Calculated properties

[hybrid DFT (HSE06)] MgMn₂SSe₂ (space group Imm2, No. 44), lattice fixed to that of MgZn₂SSe₂: bulk modulus B0 = 76 GPa
[PET-OMat-S (machine-learned potential)] Ru4FeAl3 (space group P4/mmm): bulk modulus B0 = 214 GPa
[DFT (PBEsol)] Ti-Rh-Pd compound Ti₆RhPd (space group Pm3̄, No. 200): bulk modulus B0 = 156 GPa
[PET-OMAD-S+D3(BJ) (machine-learned potential)] La₂GeBr₂ (space group P3̄m1, No. 164) (remark: doubtful: it relaxed to a cell whose proportions differ from the given one's by over 8%): bulk modulus B0 = 33 GPa
[PET-OMat-S (machine-learned potential)] V-Ni-Zn compound V₂Ni₃Zn (space group P4/mmm, No. 123): bulk modulus B0 = 173 GPa
[hybrid DFT (HSE06)] Ca-Ir-In compound CaIr₂In₇ (space group I4/mmm, No. 139): bulk modulus B0 = 74 GPa
[SevenNet-l3i5 (machine-learned potential)] strontium copper indium telluride (SrCu₃InTe₄) (space group Ama2, No. 40): bulk modulus B0 = 37 GPa
[DFT (r2SCAN)] Cd₂MgSSe₂ (space group P3̄m1, No. 164): bulk modulus B0 = 73 GPa
[SevenNet-0 (machine-learned potential)] Sc-Li-Zn-Ga compound Sc₄LiZnGa₂ (space group P4/mmm, No. 123): bulk modulus B0 = 71 GPa
[MACE-MPA-0 (machine-learned potential)] Au-Cu-Ni-Ga compound Au₂Cu₃NiGa₂ (space group Amm2, No. 38), lattice fixed to that of Au₂Cu₃NiSn₂: bulk modulus B0 = 49 GPa
[GAM] magnesium tantalum boride (MgTa₂B₆) (space group P6/mmm, No. 191): bulk modulus B0 = 302 GPa
[CHGNet 0.3.0 (machine-learned potential)] LaNiO₆Br (space group P312, No. 149) (remark: not the ground state): bulk modulus B0 = 129 GPa